Computed values

DFT-r2SCAN gives monoclinic Rh-Ni-Cu compound RhNiCu₅ in Cm, #8 a formation energy of 0.05 eV/atom.
vdW-DF-cx gives Hf2SnGeO8 in Pmmn (remark: doubtful: it includes the strain energy of another functional's geometry) a formation energy of -2.62 eV/atom.